| crystal | symmetry | case | method | remark | N(E) within ~0.4 eV of EF [states/eV per atom] |
|---|---|---|---|---|---|
| SnSi₃C | Cm | neutral Si vacancy (site 4 of 6), calculated in a cell of 30 atoms | TM | doubtful: the cells may differ in a second way, such as a distortion that only some of them made, so their differences needn't come from the stated change | 0.160 |
| La2Zn4InGa3 | P-4m2 | - | GGA-PBEsol | - | 0.294 |
| MgLa₂Pt₃Sn₄ | P4̄m2 | - | HSE | - | 0.316 |
| Ca₂PtPd₃Al₄ | P4̄m2 | neutral Pt-on-Pd antisite (5-fold site), calculated in a cell of 30 atoms | GGA-PBEsol | - | 0.494 |